- β-Ga2O3 [C2/m], Ti on Ga's site next to Zn on Ga's site, charge +1, spin 1/2, on the Ga site with 4 O at a mean 1.84 Å and the Ga site with 6 O at a mean 2.00 Å, about C1 symmetry, nucleus: O with 3 Ga at 1.87 to 2.01 Å, 2.43 Å from the atom with the most spin: PBEsol on HSE06 geometries isotropic hyperfine interaction with the oxygen-17 nucleus -30.1 MHz, anisotropic part b of the ¹⁷O hyperfine interaction (A∥ = a_iso + 2b) -38.3 MHz, ¹⁷O nuclear quadrupole coupling e²Qq/h 1.31 MHz, net unpaired spin inside the atomic Voronoi polyhedron 0.241 electrons
- indium phosphide (InP) [F-43m], ordered alloy formed by replacing 1 out of every 8 In atoms with Be, neutral In7BeP8 supercell, space group F-43m, uniaxial tension along [111], all other stress components relaxed: r2SCAN transverse strain perpendicular to the loading direction and to [1-10] at 1% tensile strain -0.3 %, transverse strain perpendicular to the loading direction and to [1-10] at 2.5% tensile strain -0.7 %, transverse strain perpendicular to the loading direction and to [1-10] at 5% tensile strain -1.2 %, transverse strain perpendicular to the loading direction and to [1-10] at 7.5% tensile strain -1.7 %, transverse strain perpendicular to the loading direction and to [1-10] at 8.8% tensile strain -1.9 %, transverse strain perpendicular to the loading direction and to [1-10] at 10% tensile strain -2.0 %
- ZrN(100) + 9.5 Br/nm² (adsorbed on the bare surface), removal of one surface atom as ZrBr4(g), 0.84 nm² surface cell: r²SCAN+rVV10 (remark: not checked against measurements; an upper bound) ΔE_rem (minimum over sites found, any ligands supplied by the surface) 3.01 eV
- monoclinic zirconia, pair made of a Sc-for-Zr substitution and a C-for-O substitution, charge 0, spin 1/2, on the O site with 3 Zr at a mean 2.09 Å, about C1 symmetry, nucleus: Zr with 6 O at 2.11 to 2.29 Å and 1 C at 2.22 Å, 2.22 Å from the atom with the most spin: DD-PBE0 on HSE06 geometries (remark: this charge is never the stable one; the isotropic part is numerically unsure by about 3 MHz; the isotropic part lacks core polarization) isotropic component of the ⁹¹Zr hyperfine tensor -22.4 MHz
- fivefold site of GaF3(01-12), reaction Ga(OH)2* + F* + H2O(g) → Ga(OH)3* + HF(g) at a top Ga atom (originally bonded to 5 F), 2.01 nm² surface cell: RPBE//r²SCAN+rVV10 (remark: not checked against measurements) reaction energy of ligand uptake 0.28 eV
- the reaction CH3CH2I* → CH3CHI* + H* on Rh(111) precovered with 6.0 Cl per nm², 1.01 nm² cell: r²SCAN+rVV10//rev-vdW-DF2 (remark: the same calculation in rev-vdW-DF2 missed its lab check on clean surfaces' barriers; the slab's lower magnetic state isn't used) E_a from the adsorbed reactant 0.97 eV, reverse reaction barrier with respect to separately adsorbed products 0.73 eV
- CHOH on Ru(0001) precovered with C7H11 (2,4-dimethylpentadienyl) at 1.3 per nm², 1.59 nm² cell, dmpd: 2,4-dimethylpentadienyl: RPBE//rev-vdW-DF2 (remark: the same calculation in rev-vdW-DF2 missed its lab check on clean surfaces; an adsorbed state may be short-lived; the clean surface's cell may differ in width) ΔΔE_ads vs. clean surface (positive = weaker binding) 0.22 eV
- Ru(0001)/w-Al0.67Sc0.33N(0001)/Ru(0001) junction in short circuit, 8 cation planes thick, ordered alloy with zigzag chains of the rarer cation, hcp Ru strained to fit the film, abrupt single-domain model, with 1 N added for each outermost cation at its top interface, polarized away from the top interface: PBEsol with a finer k-mesh on r²SCAN+rVV10 geometries (remark: the same calculation in HSE06 missed its lab check) electron barrier height for polarization directed away from the interface 2.06 eV, n-type Schottky barrier with polarisation pointing towards the interface 1.29 eV, hole Schottky barrier height with polarization pointing away from the interface 0.55 eV, Schottky barrier for holes Φ_Bp (P toward the contact) 1.32 eV
- HfO2(-111) (monoclinic, fluorinated surface, 18.3 F/nm²), reaction Hf(CH3COO)2* + 2 F* → Hf vacancy + HfF2(CH3COO)2(g) at a top Hf atom (originally bonded to 6 F; already out on the surface, 6.3 Å from its lattice site), rebuilt surface structure, A_cell = 1.31 nm²: RPBE//r²SCAN+rVV10 (remark: not checked against measurements; the surface has many rebuilt forms, and lower ones may exist; the surface is metastable, as it has a lower form) energy to desorb the etch product -0.14 eV
- extra Ir atom in densified amorphous SiO2, net charge +1, mean of per-cell minimum-energy sites: r2SCAN (remark: this method missed its lab check; the glass is a bond-switching model) minimum interatomic distance to Ir 1.85 angstrom
- SiO2 on Si(111), O atom (bonded to 2 Si at 1.61 to 1.62 Å with an angle of 124°; 3.4 Å from the defect's centre; 5.8 Å into the amorphous SiO2 from the interface) at an O vacancy (charge 0; 2.5 Å into the amorphous SiO2 from the interface) in a stack: HSE06 ΔSCF (remark: atoms' shifts narrowly missed their lab check; one small model of the interface) O 1s binding energy shift with respect to the same atom without the defect 0.06 eV
- cubic boron arsenide [F-43m], Sc-for-B substitution: DD-RSH-CAM highest thermodynamically stable charge state 1 e, lowest value of q among the stable charge states 0.00 e